Computed values

At the PBE level, NaTe2O6 (Fd-3m) shows a lowest optical phonon frequency at Γ (imaginary shown as negative) of -84.96 cm^-1.
According to PBEsol+D3(BJ), rutile GeO2 (P42/mnm) (at 3 GPa) has a lowest optical phonon frequency at Γ (imaginary shown as negative) of 128.2 cm^-1.
At the PET-OMAD-S (machine-learned potential) level, HfV3Si4 (Pm) shows a lowest optical phonon frequency at Γ (imaginary shown as negative) of 144.9 cm^-1.
At the PBE level, a sheet of InOCl (-1.2% biaxial strain in its plane) shows a lowest optical phonon frequency at Γ (imaginary shown as negative) of 67.71 cm^-1.
At the PET-OMat-S (machine-learned potential) level, SbAgSn2Al2 (P-6m2) shows a lowest optical phonon frequency at Γ (imaginary shown as negative) of -69.51 cm^-1.
At the MACE-MPA-0 (machine-learned potential) level, RuCoSi4 (R-3m) (remark: doubtful: it relaxed to a cell whose proportions differ from the given one's by over 8%) shows a lowest optical phonon frequency at Γ (imaginary shown as negative) of 85.95 cm^-1.
At the MACE-MPA-0 (machine-learned potential) level, ordered InGa0.5Al0.5O3 (Cm) shows a lowest optical phonon frequency at Γ (imaginary shown as negative) of -72.03 cm^-1.
At the Stillinger-Weber (force field) level, Zn6SeTe5 (P3m1) shows a lowest optical phonon frequency at Γ (imaginary shown as negative) of 30.00 cm^-1.
At the CHGNet 0.3.0 (machine-learned potential) level, CsKWF6 (F-43m) shows a lowest optical phonon frequency at Γ (imaginary shown as negative) of -29.59 cm^-1.
At the r2SCAN level, RuPt (P4/mmm) (under biaxial strain of -1.6% in the (001) plane) shows a lowest optical phonon frequency at Γ (imaginary shown as negative) of 155.6 cm^-1.
According to PBE, ordered InP0.25As0.75 (P3m1) has a lowest optical phonon frequency at Γ (imaginary shown as negative) of 33.17 cm^-1.
At the PET-MAD-S 1.6 (machine-learned potential) level, hexagonal-diamond germanium (P63/mmc) (under 3 GPa) shows a lowest optical phonon frequency at Γ (imaginary shown as negative) of 58.37 cm^-1.
At the SevenNet-0 (machine-learned potential) level, MgHg2S2Se (P3m1) shows a lowest optical phonon frequency at Γ (imaginary shown as negative) of 20.18 cm^-1.
According to MACE-MPA-0 (machine-learned potential), ordered Mg0.25Cd0.25Zn0.5O (Pm) has a lowest optical phonon frequency at Γ (imaginary shown as negative) of 46.97 cm^-1.
According to PBE, Cu3TeS3Cl (R3m) (-1.6% biaxial strain in the (0001) plane) has a lowest optical phonon frequency at Γ (imaginary shown as negative) of 48.63 cm^-1.
At the Stillinger-Weber (force field) level, ordered HgS0.25Se0.25Te0.5 (Pm) shows a lowest optical phonon frequency at Γ (imaginary shown as negative) of 37.36 cm^-1.